## RbHTe in P21/m
SevenNet-0 (machine-learned potential) results
volume: 35.2 Å³/atom